Simulation summary

| Crystal | Symmetry | System | Method | Remark | Result |
|---|---|---|---|---|---|
| GaHI | Immm | - | DFT-PBEsol | without LO-TO splitting | highest phonon wavenumber at q = 0 (without LO–TO splitting) 4150 cm-1 |
| Rb5K3S4 | Pm | - | DFT (LDA) | - | E_f -1.15 eV/atom |
| Ag3NiAl4 intermetallic | P4/mmm, no. 123 | - | MACE-MPA-0 (machine-learned potential) | - | V/N 15.4 Å^3/atom |
| monoclinic hafnium molybdate | C2/c, no. 15 | (001) biaxial strain, ε = -1% | hybrid DFT (HSE06) | - | computed min. direct gap 4.446 eV |
| yttrium indium scandium telluride (YInSc2Te2) | P4mm, no. 99 | - | DFT-PBEsol | - | E_f -0.65 eV/atom |
| Ir2PtCuAl2 intermetallic | C2, no. 5 | - | hybrid DFT (HSE06) | without LO-TO splitting | highest phonon wavenumber at q = 0 (without LO–TO splitting) 336 cm-1 |
| Pt2PdGa | Fmmm | - | hybrid DFT (HSE06) | - | V/N 14.8 Å^3/atom |
| calcium iron oxide (Ca3Fe2O5) | Immm, no. 71 | - | PET-OMat-S (machine-learned potential) | - | compression modulus 93 GPa |
| Ga3BAsSb2P | Pm, no. 6 | - | DFT (LDA) | - | V/N 21.4 Å^3/atom |
| Mg3Hf4Zr2N3 | P-1 | - | DFT-PBEsol | - | average bond length from Hf to its 3 closest atoms 2.215 Å |
| Ga2AlPSb2 | P3m1, no. 156 | (10-10) biaxial strain, ε = -2% | hybrid DFT (HSE06) | - | V/N 25.4 Å^3/atom |
| Al4P2AsSb | Amm2, no. 38 | (001) biaxial strain, ε = -0.75% | DFT (r2SCAN) | - | V/N 23.0 Å^3/atom |